We ran r2SCAN+rVV10 on AuSeO3 (P-1) and found that its elastic constant C44 is 19.1 GPa, its elastic constant C55 is 35.3 GPa, its elastic constant C66 is 13.4 GPa, its elastic constant C14 is -4.5 GPa, its elastic constant C15 is -11.4 GPa and its elastic constant C16 is 2.4 GPa. We ran DFT-r2SCAN on Ca₅Mg₄ (I4/mmm) and found that its volume-normalized absorption cross section of a small nanosphere in water (400–700 nm) is 39 μm²/μm³ and its volume-normalized absorption cross section of a small nanosphere in water (700–1350 nm) is 4.1 μm²/μm³.